First-principles data

Crystal; Theory; Work of separation [J/m²]; Shortest distance across [Å]; Interface dipole [eV]
cubic KCl(100)/cubic MgTe2(100) interface; r²SCAN+rVV10; 0.177; 3.56; -0.403